Simulation summary

Bi on Se's site in zinc-blende ZnSe (space group F-43m) was studied in DFT-r2SCAN, where its Bi–Zn nearest-neighbour bond length for charge +1 equals 2.64 Å and its magnitude of the Bi displacement from its lattice site for defect charge +1 equals 0.05 Å.